* C38-type manganese aluminum germanide, point defect Zn_Ge, 1 in 8: DFT (r2SCAN) density of states N(E) averaged over approximately EF ± 0.4 eV 0.345 states/eV per atom, degree of spin polarisation around EF 7.15 %, M_tot per cell 17.52 μB, maximum site-projected spin moment 2.464 μB
* Ca2Pt3ZnSi4 (space group P-4m2, tetragonal), neutral point defect Zn_Si (site 3 of 3), 40-atom cell, from the pure elements: hybrid DFT (HSE06) (remark: doubtful: it includes the strain energy of another functional's geometry) formation enthalpy 0.58 eV
* YVGe (space group P4/nmm), (001) surface, 7.6 Å film: DFT (r2SCAN) degree of spin polarisation around EF 10.18 %
* TaPt5, (110) film, about 14 Å thick ({311} on the underlying cubic axes): hybrid DFT (HSE06) density of states N(E) averaged over approximately EF ± 0.2 eV 0.451 states/eV per atom
* uranium nitride chloride (space group P4/nmm, tetragonal): DFT-PBEsol net magnetization 0.67 μB per atom
* SrCa3Mg4 (space group P4/mmm, tetragonal), point defect Zr_Ca (site 1 of 3), 16.7% Zr: HSE12s density of states N(E) averaged over approximately EF ± 0.4 eV 0.710 states/eV per atom
* Co2PtNi3(010) surface (space group Amm2, orthorhombic), 6.4 Å film: optPBE-vdW degree of spin polarisation around EF -74.11 %, maximum site-projected spin moment 1.964 μB
* In5AlN5As (space group P1), Ga substituting for In (site 3 of 5), 1 in 10: DFT (r2SCAN) substitution energy E_sub -0.04 eV
* GaAl6PAs6 (space group R3m, rhombohedral), neutral point defect Al_i, 42-atom cell, from the pure elements: MS1 (remark: doubtful: it includes the strain energy of another functional's geometry) formation enthalpy 3.19 eV
* RaCdSbF (space group P4/nmm, tetragonal), point defect As_Sb, 1 in 8: hybrid DFT (HSE06) calculated largest spacing between adjacent energy levels near the Fermi level 0.834 eV, calculated HOMO-LUMO gap 0.834 eV
* Hf5Te4 (space group I4/m, tetragonal), point defect La_Hf (13-fold site), 6.67% La: DFT-PBEsol density of states N(E) averaged over approximately EF ± 0.4 eV 0.610 states/eV per atom
* Sr5Cu2O8 (space group I4/mmm), Ca substituting for Sr (site 2 of 2), 1 in 15: AM05 (remark: doubtful: it includes the strain energy of another functional's geometry) substitution energy E_sub -0.15 eV
* distrontium silicate(100) surface (space group P21/m, monoclinic), 10.4 Å film: rigid-ion Morse (force field) E_surf 0.64 J m⁻²
* La5YIn6 (space group Immm), (001) surface, 8.2 Å film: MS-PBEl (remark: doubtful: it includes the strain energy of another functional's geometry) E_surf 0.80 J m⁻²
* Mn2Ag2AlS6 (space group C2/m), (010) surface, 10.1 Å film: PBEsol+DMFT largest lasting magnetic moment of any d shell in the paramagnetic regime 3.548 μB, maximum instantaneous local moment of a d shell 3.722 μB
* MoSi2-type Au2Al(101) surface, 6.2 Å film: DFT-PBEsol vacuum work function 4.78 eV
* stannite Cu2HgSiTe4 (space group I-42m): DFT (r2SCAN) cell length a 6.156 Å, length of lattice vector c 11.83 Å; vs expt.: a = 6.092, c = 11.831 Å (stannite, 300 K)
* In2SnO5 (space group Cmcm, orthorhombic): DFT (LDA) average electron effective mass 0.20 m_e
* Ta4CoSi(100) surface (space group I422, tetragonal), 9.2 Å film: DFT (r2SCAN) E_surf 3.30 J m⁻²
* Sn2SiN4 (space group Imma, orthorhombic): DFT-PBEsol V/N 11.5 A^3/atom
* beta-moly disilicide, point defect Mn_Si, 1 in 18: optB86b-vdW+SOC (remark: doubtful: the moment doesn't fit the electron count, so bands are partly filled on this k-mesh) M_tot per cell 3.7 μB, maximum site-projected spin moment 3.116 μB, highest atom-resolved orbital moment mL in absolute value 0.034 μB
* BaPd2Au4 (space group I4/mmm, tetragonal): PBEsol+DMFT largest lasting magnetic moment of any d shell in the paramagnetic regime 0.019 μB, maximum instantaneous local moment of a d shell 0.605 μB
* WZ aluminium arsenide(11-20) surface, 6.0 Å film: HSE06@PBE calculated lowest direct bandgap 2.124 eV; vs expt.: bulk AlAs (zincblende, F-43m): smallest direct gap 2.95 eV (300 K)
* MgCu5 (space group F-43m), Pb substituting for Mg, 1 in 4: DFT-PBEsol density of states N(E) averaged over approximately EF ± 0.4 eV 0.344 states/eV per atom
* Cd4ZnS4Te (space group I-4m2, tetragonal): hybrid DFT (HSE06) calculated largest spacing between adjacent energy levels near the Fermi level 1.273 eV, calculated HOMO-LUMO gap 1.273 eV
* Cs4Al4AsTe7 (space group P1), far pair: HSE12s (remark: doubtful: it includes the strain energy of another functional's geometry) pair association energy (negative favors association) 0.011 eV
* WMoGeSi3 (space group P4/mmm), neutral Si vacancy (next to 1 Mo, 5 Si and 4 W), 48-atom cell, from the pure elements: hybrid DFT (HSE06) (remark: doubtful: it includes the strain energy of another functional's geometry) formation enthalpy 3.37 eV
* Y4ZnSe3 (space group I4/mmm, tetragonal), point defect S_Se (site 1 of 2), 1 in 12: MACE-MPA-0 (machine-learned potential) substitution energy E_sub -0.37 eV
* HfZr5N5 (space group C2/m), (100) surface, 4.8 Å film: BEEF-vdW (remark: doubtful: it includes the strain energy of another functional's geometry) E_surf 2.81 J m⁻²
* EuAgP (space group P63/mmc, hexagonal), neutral point defect N_i, 24-atom cell: DFT (r2SCAN) (remark: doubtful) density of states N(E) averaged over approximately EF ± 0.4 eV 1.838 states/eV per atom
* Fe2PdNi (space group I4/mmm): rMS-RPBEl density of states N(E) averaged over approximately EF ± 0.2 eV 0.573 states/eV per atom, mean carrier speed at the Fermi energy 4.859 10⁵ m/s, degree of spin polarisation around EF -53.05 %, maximum site-projected spin moment 2.896 μB
* Bi3SeS3 (space group P21/m, monoclinic): hybrid DFT (HSE06) density of states N(E) averaged over approximately EF ± 0.4 eV 0.208 states/eV per atom